Simulation summary

amorphous 56Al2O3-40SiO2-4B2O3 (mol%) by r²SCAN (remark: a learned potential made the glass) -> DC dielectric constant 7.05
amorphous 74ZnO-15MgO-11GeO2 (mol%) by r²SCAN (remark: a learned potential made the glass) -> DC dielectric constant 10.8